Crystal & Space group & System & Functional & Remark & Result \\
\hline
(100)-oriented Bi2MnMgS4Br2 surface & C2/m, monoclinic & d_slab = 12.5 Å & PBEsol+DMFT & not the ground state & largest lasting moment of a d shell in the paramagnet 4.814 μB; largest instantaneous moment of a d shell 4.833 μB \\
ZnAu7Sr2 & P-4m2, tetragonal & neutral Au vacancy (VAu) (site 4 of 5), simulation box of 30 atoms & r2SCAN & - & density of states within about 0.4 eV of the Fermi level 0.367 states/eV per atom \\
(010)-oriented Ti2ScN2 surface & Immm, orthorhombic & d_slab = 4.1 Å & MACE-MPA-0 (machine-learned potential) & - & surface energy 1.70 J/m2 \\
(110)-oriented IrScLiSb surface & F-43m, cubic & d_slab = 11.3 Å & PET-OMAD-S (machine-learned potential) & - & surface energy 1.08 J/m2 \\
(100)-oriented MoTa2Si2 surface & P4/mbm, tetragonal & d_slab = 9.8 Å & HSE06 & - & work function 4.53 eV \\
(010)-oriented ZrTl2Se3 surface & P2_1/m, monoclinic & d_slab = 6.0 Å & HSE03 & - & calculated smallest direct gap 1.974 eV \\
(101)-oriented Au4PtSc5 surface & P4/mmm, tetragonal & d_slab = 6.6 Å & r2SCAN+SOC & - & density of states within about 0.2 eV of the Fermi level 0.722 states/eV per atom \\
(110)-oriented Pd8Pt2Rh surface & C2/m, monoclinic & d_slab = 11.2 Å & BEEF-vdW & doubtful: it includes the strain energy of another functional's geometry & surface energy 1.68 J/m2 \\